Calculated properties

Task: estimate the RPBE result for the (111) surface of La2AgSi3 (space group Fmmm).
Answer: ΔE_NH* (RPBE) -0.61 eV, ΔE_NH2* (RPBE) -0.40 eV and RPBE adsorption energy difference (NH minus NH2) -0.21 eV